First-principles data

At the GGA-PBEsol level, Ge3S2Se (space group P-3m1) shows a volume of 19.8 Å^3/atom. At the rev-vdW-DF2 level, NbMoPt6 (space group P-6m2) shows a volume of 15.6 Å^3/atom.